DFT results

| Formula | System | Method | Remark | Highest harmonic wavenumber of H [cm-1] | Bader charge of H [e] |
|---|---|---|---|---|---|
| H_i defect in amorphous In-Al-Zn oxide, cation ratio In:Al:Zn = 3:1:2 | H attached to Zn (1.64 Å) and a second Zn (1.72 Å), 2.55 Å from the closest O, charge state q = -1 | r2SCAN | a learned potential made the glass; this method's wavenumbers just missed their lab check | 1489 | -0.39 |
| H interstitial in an amorphous In-Ti mixed oxide (In:Ti = 5:1 by moles of metal) | charge -1, H coordinated to Ti at 1.86 Å, nearest-neighbour O of H at 2.38 Å | r2SCAN | a learned potential made the glass; this method's wavenumbers just missed their lab check | 1228 | -0.52 |
| H interstitial in an amorphous In-Mg mixed oxide (In:Mg = 5:1 by moles of metal) | -1 charge state, H–In and H–Mg bond lengths 1.77 and 2.36 Å, shortest H···O distance 2.40 Å | r2SCAN | a learned potential made the glass; this method's wavenumbers just missed their lab check | 1672 | -0.45 |
| an O vacancy holding one H in amorphous In-Sn oxide (In:Sn = 5:1) | charge -1, with H bonded to Sn at 1.78 Å, In at 2.30 Å, and 2.47 Å from the nearest O | r2SCAN | a learned potential made the glass; this method's wavenumbers just missed their lab check | 1512 | -0.48 |